[r2SCAN+rVV10] LaBe2B3O8 in Cc: volume = 8.1 Å³/atom
[linear response in r2SCAN] TiMo2C2 in Cmcm: electron-phonon coupling λ = 1.27